First-principles data

a free-standing (110) film of 8 cation layers cut from polar orthorhombic (Pca21) ZrO2 (polar axis c, with 3 HCl taken up on each face per 37 Å² cell) was studied in r²SCAN+rVV10 (remark: not checked against measurements), where its bulk-referenced out-of-plane strain between cation planes 1 and 2 (labeled from the surface, two-face average) equals 7.0 %, its bulk-referenced out-of-plane strain between cation planes 2 and 3 (labeled from the surface, two-face average) equals -3.2 %, its bulk-referenced out-of-plane strain between cation planes 3 and 4 (labeled from the surface, two-face average) equals 3.7 % and its bulk-referenced out-of-plane strain between cation planes 4 and 5 (labeled from the surface, two-face average) equals -1.6 %. a freestanding (010)-oriented brookite (Pbca) TiO2 film 3 cation layers thick (Miller indices referred to a 9.2 × 5.4 × 5.1 Å cell, clean surface) was studied in r²SCAN+rVV10 (remark: this method missed its lab check), where its bulk-referenced out-of-plane strain between cation planes 1 and 2 (labeled from the surface, two-face average) equals -1.3 %. a t-HfO2 (101) slab in vacuum (P42/nmc, 5 cation layers) (indices based on a 3.6 × 3.6 × 5.2 Å unit cell, F substituted for 1 O per 45 Å² on each face, 2 F per O removed) was studied in r²SCAN+rVV10 (remark: not checked against measurements; it may have no barrier to the lower form; only metastable), where its bulk-referenced out-of-plane strain between cation planes 1 and 2 (labeled from the surface, two-face average) equals -0.1 % and its bulk-referenced out-of-plane strain between cation planes 2 and 3 (labeled from the surface, two-face average) equals 0.2 %. Within r²SCAN+rVV10, a free-standing (101) film of 5 cation layers cut from tetragonal (P42/nmc) Hf0.5Zr0.5O2 (indexed on a 3.6 × 3.6 × 5.2 Å cell, Hf and Zr in alternate planes, 1×2 cell, bare) (remark: this method missed its lab check) is found to have a Δd_1,2/d_bulk (cation layers counted from the higher-vacuum-level face) of -1.4 %, a Δd_2,3/d_bulk (cation layers counted from the higher-vacuum-level face) of -0.1 %, a Δd_3,4/d_bulk (cation layers counted from the higher-vacuum-level face) of 0.1 % and a Δd_4,5/d_bulk (cation layers counted from the higher-vacuum-level face) of -1.4 %. Within r²SCAN+rVV10, a free-standing (-201) film of 6 cation layers cut from β (C2/m) Ga2O3 (indexed on a 12.2 × 3.0 × 5.8 Å cell, 2×1 cell, with 2 NH3 taken up on each face per 45 Å² cell) (remark: not checked against measurements) is found to have a bulk-referenced out-of-plane strain between cation planes 1 and 2 (labeled from the surface, two-face average) of -3.7 %, a bulk-referenced out-of-plane strain between cation planes 2 and 3 (labeled from the surface, two-face average) of 1.2 % and a bulk-referenced out-of-plane strain between cation planes 3 and 4 (labeled from the surface, two-face average) of -0.2 %. Within r²SCAN+rVV10, a substrate-free film of 10 cation layers cut parallel to (11-20) from a wurtzite-type AlN crystal (P63mc) (HF uptake: 1 per 27 Å² per face) (remark: not checked against measurements) is found to have a bulk-referenced out-of-plane strain between cation planes 1 and 2 (labeled from the surface, two-face average) of -6.0 %, a bulk-referenced out-of-plane strain between cation planes 2 and 3 (labeled from the surface, two-face average) of 1.2 %, a bulk-referenced out-of-plane strain between cation planes 3 and 4 (labeled from the surface, two-face average) of -0.3 %, a bulk-referenced out-of-plane strain between cation planes 4 and 5 (labeled from the surface, two-face average) of 0.1 % and a bulk-referenced out-of-plane strain between cation planes 5 and 6 (labeled from the surface, two-face average) of 0.0 %. a freestanding (100)-oriented film of rocksalt ZnO (Fm-3m, 6 cation layers thick) (zero adsorbate coverage) was studied in r²SCAN+rVV10 (remark: this method missed its lab check), where its bulk-referenced out-of-plane strain between cation planes 1 and 2 (labeled from the surface, two-face average) equals -1.8 %, its bulk-referenced out-of-plane strain between cation planes 2 and 3 (labeled from the surface, two-face average) equals 0.6 % and its bulk-referenced out-of-plane strain between cation planes 3 and 4 (labeled from the surface, two-face average) equals -0.2 %.